Computed values

DFT-PBEsol predicts that rutile TiO2 with 1 Ti replaced by Hf in a supercell of 8 formula units ((110) film clamped to the lattice of IrO2, space group Imm2) (remark: not checked against measurements; functionals give different space groups; for one orientation of the dopants) has a calculated bandgap energy of 2.1 eV.
DFT (LDA) predicts that tetragonal (P42/nmc) HfO2 with Sc on 6.25% of the cation sites and compensating vacancies on 1.56% of the O sites (clamped to the polar phase's (111) plane at -1% biaxial strain, in its own lowest orientation, one quasi-random Hf30Sc2O63 cell) (remark: not checked against measurements; the tetragonal cell is distorted, and is tetragonal only on average) has a calculated bandgap energy (counting any defect levels) of 4.2 eV.
hybrid DFT (HSE06) predicts that Pca2₁ HfO2 with 6.25% Yb on cation sites, compensated by vacancies on 1.56% of O sites (stress-free, one quasi-random Hf30Yb2O63 cell) (remark: not checked against measurements; 4f levels left out) has a calculated bandgap energy (counting any defect levels) of 5.0 eV.
HSE06 on r2SCAN+rVV10 geometries predicts that wurtzite Ga0.75Sc0.25N doped with 12.5% Lu on the cation sites (stress-free, one quasi-random Ga30Sc12Lu6N48 cell, uniform polarization reversal through the layered hexagonal structure) has a calculated bandgap energy (at the transition state) of 2.6 eV.
hybrid DFT (HSE06) gives wurtzite-type AlN with magnesium substituted on 25% and molybdenum on 8.33% of the cation sites (stress-free, one quasi-random Al32Mg12Mo4N48 cell) (remark: this method missed its lab check) a calculated bandgap energy (counting any defect levels) of 1.2 eV.
r2SCAN+rVV10 predicts that the 180° domain wall on (010) in polar orthorhombic (Pca21) HfO2 (with the tetragonal pattern kept and the polar layers shifted by half a cell, at -2% biaxial strain across the polar axis) (remark: not checked against measurements) has a calculated bandgap energy (of a single domain, on the supercell's k-mesh) of 5.0 eV, a calculated bandgap energy (with the walls, on the supercell's k-mesh) of 4.9 eV, a valence band edge relative to the single-domain value of 0.07 eV and a CBO relative to a single domain of 0.00 eV.
DFT-PBEsol gives ZrO2 (polar orthorhombic, Pca2_1) co-doped with La on 6.25% and Y on 6.25% of cation sites, with charge-compensating vacancies on 3.12% of the O sublattice (stress-free, one quasi-random Zr28La2Y2O62 cell) (remark: not checked against measurements; the polar phase is strongly distorted) a calculated bandgap energy (counting any defect levels) of 3.6 eV.
HSE06 on r2SCAN+rVV10 geometries predicts that Pca2₁ HfO2 with 3.12% Mg on cation sites, compensated by vacancies on 1.56% of O sites (clamped to the polar phase's (111) plane at -3% biaxial strain, in its own lowest orientation, one quasi-random Hf31MgO63 cell) (remark: not checked against measurements) has a calculated bandgap energy (counting any defect levels) of 5.4 eV.
DFT (LDA) gives cation-deficient wurtzite Al0.75Sc0.25N with 4.17% of cation sites vacant to compensate Ti on 12.5% of cation sites (stress-free, one quasi-random Al28Sc12Ti6N48 cell) (remark: the same calculation in HSE06 missed its lab check) a calculated bandgap energy (counting any defect levels) of 1.8 eV.
HSE06 on r2SCAN+rVV10 geometries predicts that polar orthorhombic (Pca21) Hf0.5Zr0.5O2 with Sr on 6.25% of the cation sites and compensating vacancies on 3.12% of the O sites ((001) film at 0% biaxial strain, one quasi-random Hf15Zr15Sr2O62 cell) (remark: not checked against measurements) has a calculated bandgap energy (counting any defect levels) of 5.1 eV.
HSE06 on r2SCAN+rVV10 geometries predicts that P42/nmc-phase Hf0.5Zr0.5O2 whose cation sites are 6.25% La and whose O sites are 1.56% vacant, the vacancies compensating the dopant (clamped to the polar phase's (111) plane at -1% biaxial strain, in its own lowest orientation, one quasi-random Hf15Zr15La2O63 cell) (remark: not checked against measurements; the tetragonal cell is distorted, and is tetragonal only on average) has a calculated bandgap energy (counting any defect levels) of 5.7 eV.
DFT-PBEsol gives polar orthorhombic (Pca21) HfO2 with Y on 6.25% of the cation sites and F on 3.12% of the anion sites (stress-free, one quasi-random Hf30Y2O62F2 cell) (remark: not checked against measurements) a calculated bandgap energy (counting any defect levels) of 4.4 eV.